Computed values

crystal	space group	method	result
Ba₂Pd₃AuGa₄	No. 115	r²SCAN	imaginary part of the interband dielectric function at 3 eV 5.5; imaginary part of the interband dielectric function at 5 eV 4.6
YbCdPb	No. 189	r²SCAN	number of electrons in occupied 6s states per Pb atom 1.5; occupied Pb 6s band center relative to the Fermi level -9.28 eV; number of electrons in occupied 6p states per Pb atom 3.4; occupied Pb 6p band center relative to the Fermi level -2.55 eV
TiOI	No. 59	r2SCAN+U+rVV10	in-plane electron effective mass 0.88 m_e; density of states effective mass for electrons 1.8 m_e; effective density of states in the conduction band at 300 K 5.8e+19 cm⁻³; gap to the next-higher conduction band in the same spin channel 0.98 eV; separation between Ec↑ and Ec↓ 0.70 eV; effective mass of holes 3.2 m_e
PrZnSbO	No. 129	r²SCAN	volume per atom 21.2 Å3/atom
BaCu₂O₂	No. 141	r²SCAN	abs(CQ) for Cu 52.6 MHz; highest NQR transition frequency for Cu 27.4 MHz; principal component of the electric field gradient at the oxygen site -4.32 ×10²¹ V/m²; asymmetry parameter η of the O EFG tensor 0.84; abs(CQ) for O 2.68 MHz; highest NQR transition frequency for O 0.726 MHz
Sc₅CBi₂Sb	No. 123	r²SCAN	K0 76 GPa
ReO3F	P2/c	r2SCAN+rVV10	shear modulus 12.9 GPa; modulus of elasticity 32.2 GPa; ν 0.25; D_calc 6.22 g/cm³; bulk modulus B 19.3 GPa; Ranganathan–Ostoja-Starzewski anisotropy index 4.0
AgAuBi	P4/nmm	r²SCAN	K0 87 GPa
Ag3CoCl2F6	P-1	r2SCAN+U	number of electrons in occupied 2p states per F atom 5.7; DOS-weighted average of E − E_VBM over occupied F 2p states -3.58 eV
HfPd8Zn2	C2/m	r²SCAN	volume per atom 15.0 Å3/atom
Mn5Si3O12	I41/a	r2SCAN+U shifted to the HSE06 gap	absorption threshold for vertical transitions at α = 1 μm⁻¹ 2.90 eV; calculated onset–gap separation (E_onset − E_gap) 0.11 eV; absorption threshold for vertical transitions at α = 10 μm⁻¹ 3.55 eV; direct contribution to the absorption coefficient at 589 nm 0.00 per μm; ideal PCE at 0.5 μm absorber thickness (direct transitions only) 5.7 %
Li₂CrTiO₄	No. 62	r2SCAN+U	effective valence band density of states (300 K) 2.5e+20 cm⁻³; VB1–VB2 splitting in the spin channel of the VBM 0.00 eV; ΔE to VB top of opposite spin 1.57 eV
LaIrInGa₄	No. 123	r²SCAN	calculated SOC-corrected band gap 0.00 eV
Yb(CH₃ON)₂(HCO₂)₃	No. 5	r²SCAN	me* (3° from [100]) 24 m_e
Ba₂CuUS₅	No. 36	r2SCAN+rVV10	minimum copper–sulfur bond distance d_min 2.27 Å; minimum uranium–sulfur bond distance d_min 2.54 Å; minimum barium–sulfur bond distance d_min 3.00 Å
C₅H₁₇N₂NaO₁₁P₂	No. 2	r2SCAN+rVV10	formation enthalpy -0.99 eV per atom
Ba2Ag2In	P4/mbm	r²SCAN	number of electrons in occupied 5p states per In atom 2.8; occupied In 5p band center relative to the Fermi level -1.12 eV
Te₂Se	No. 194	r2SCAN+rVV10	bare plasma frequency ωpl 1.22 eV; Fermi velocity vF (rms) 4.45 ×10⁵ m/s; resistivity–mean free path product (ρλ) 164 ×10⁻¹⁶ Ω m²; plasma frequency along the direction where it is lowest 1.11 eV; ħω_p (max) 1.41 eV; electrical resistivity times electron mean free path (ρ·λ) for transport along the best axis 125 ×10⁻¹⁶ Ω m²
ScPd₆Al₅	No. 65	r²SCAN	volume-specific absorption cross-section σ_abs/V of a small sphere in H₂O (400–700 nm) 24 μm²/μm³; volume-specific absorption cross-section σ_abs/V of a small sphere in H₂O (700–1350 nm) 6.3 μm²/μm³
NiSb2F8	C2/c	r2SCAN+U	second-order elastic constant C44 2.3 GPa; second-order elastic constant C55 10.1 GPa; second-order elastic constant C66 20.9 GPa; second-order elastic constant C15 0.6 GPa; second-order elastic constant C25 -1.9 GPa; second-order elastic constant C35 0.3 GPa
TiMo₂Si₆	No. 21	r²SCAN	imaginary part of the interband dielectric function at 0.5 eV 27; imaginary part of the interband dielectric function at 0.75 eV 29; imaginary part of the interband dielectric function at 1 eV 12; imaginary part of the interband dielectric function at 1.25 eV 9.6; imaginary part of the interband dielectric function at 1.5 eV 15; imaginary part of the interband dielectric function at 2 eV 23
Cs₂USe₃	No. 12	r2SCAN+rVV10	net magnetic moment μ 0.00 μB/atom
MnCoSb	No. 225	r²SCAN	volume per atom 16.6 Å3/atom
K2Ni2ZrS4	P-1	r²SCAN	average partial charge on potassium by Bader partitioning 0.80 e; average partial charge on nickel by Bader partitioning 0.45 e; average partial charge on zirconium by Bader partitioning 2.12 e; average partial charge on sulfur by Bader partitioning -1.16 e